Task: estimate the PBE0-D3(BJ)/SMD//B3LYP-D4 result for aqueous-phase H3PO4-mediated hydrolysis of the Si–N linkage in hydrogen-rich nitride or polysilazane modeled as the SiH2(NH2)-NHSiH3 cluster (3 additional explicit H₂O, etchant at 1 mol L⁻¹, associative reaction path) (remark: this method missed its lab check; the change with temperature is unreliable; probably overstates the barrier, as another protonated group would leave first; ωB97M-V's Si-N barriers are far below those from measured etch rates).
Answer: per-bond log10 TST rate (rate in s⁻¹) for 1 M etchant at T = 80 °C 7.6 and per-bond log10 TST rate (rate in s⁻¹) for 1 M etchant at T = 160 °C 8.4

Task: estimate the r²SCAN-D4//ωB97X-D3(BJ) result for the gas-phase oxidative addition Rh(C2H4)Cp + HI → RhH(C2H4)CpI (remark: the same calculation in ωB97M-V missed its lab check on transition metals' reaction enthalpies).
Answer: reaction enthalpy ΔH_r (298 K) -192.7 kJ mol⁻¹